Calculated properties

compound, space group, system, theory, "shortest Mo–F bond length, q = -2 [Å]"
alpha-AlF₃, R3̄c, Mo interstitial defect (Moᵢ), r2SCAN meta-GGA, 1.99